Computed values

Q: What does WC give for the Pd-Ni-Zn-Cd compound PdNi2ZnCd2 in I4mm (remark: doubtful: it includes the strain energy of another functional's geometry)?
A: The energy of mixing from PdNi2Zn3 and PdNi2Cd3 in the P4/mmm structure is 29.27 meV/atom.